Simulation summary

[r2SCAN+rVV10] one H2 molecule on free-standing monolayer h-BN with a single B vacancy, dissociated and chemisorbed (remark: one such state, which may not be the lowest): calculated HOMO–LUMO gap at the Γ point in a periodic sheet of 71 atoms = 1.39 eV
[r2SCAN+rVV10] one O2 molecule on free-standing monolayer 1H-MoS2 with one S vacancy in the upper face, dissociated and chemisorbed (remark: bonds of the sheet break open; one such state, which may not be the lowest): calculated HOMO–LUMO gap at the Γ point in a periodic sheet of 80 atoms = 1.66 eV